CsYTe2 [R-3m] was studied in r²SCAN+rVV10, where its electron density of states mass equals 1.2 m_e, its effective density of conduction states at 300 K equals 3.4e+19 per cm³, its distance to the next conduction band equals 1.84 eV, its hole mass equals 0.55 m_e, its hole density of states mass equals 1.1 m_e and its effective density of valence states at 300 K equals 3e+19 per cm³.
CrO₈Tc₂ [#12] was studied in r²SCAN+rVV10, where its net moment equals 0.00 μB/atom.